Simulation summary

Compound	Symmetry	Case	Method	Remark	Result
ThCr2Si2-type BaRh2As2	-	-	WC	-	N(E) within ~0.2 eV of E_F 0.679 states/eV per atom
Cu3In2Ag	Amm2	-	r2SCAN+D4	-	N(E) within ~0.2 eV of E_F 0.233 states/eV per atom
TaCo2	Fd-3m	-4.5% uniaxial strain along [111], other dimensions held	r2SCAN	doubtful: the cells may be in different spin or electronic states, so their differences needn't come from the stated change	N(E) within ~0.2 eV of E_F 1.149 states/eV per atom; spin polarization near the Fermi level -38.84 %; largest atomic spin magnetic moment 1.082 μ_B
WV2S4Se2	P3m1	-	r2SCAN+D3(BJ)	-	N(E) within ~0.2 eV of E_F 0.218 states/eV per atom; spin polarization near the Fermi level -48.66 %; largest atomic spin magnetic moment 1.032 μ_B
ZrNbCr2Ge2	P4mm	-	PBEsol	-	N(E) within ~0.2 eV of E_F 1.156 states/eV per atom; spin polarization near the Fermi level 18.95 %; largest atomic spin magnetic moment 0.211 μ_B
Nb3Mo3GaGe	R3	on the lattice of Nb3Mo3SnGe	PBEsol	-	N(E) within ~0.2 eV of E_F 0.677 states/eV per atom; G_VRH 94.94 GPa; VRH-averaged elastic modulus E 242.4 GPa; elastic constant C11 303.7 GPa; elastic constant C12 115.1 GPa; elastic constant C13 125.4 GPa
Ta2WGe2	P4/mbm	-	SOGGA	-	N(E) within ~0.2 eV of E_F 0.541 states/eV per atom
Pt7In	Fm-3m	-	MS1	doubtful	N(E) within ~0.2 eV of E_F 1.051 states/eV per atom